| crystal | system | method | S 3p share of the extra electron's orbital in the rearranged anion [%] | Zr 4d share of the extra electron's orbital in the rearranged anion [%] | root-mean-square radius of the extra electron's orbital in the rearranged anion [Å] |
|---|---|---|---|---|---|
| gaseous Zr(SH)3 | name: tris(sulfanyl)zirconium | ωB97M-V//ωB97X-D3(BJ) | 82 | 16 | 1.5 |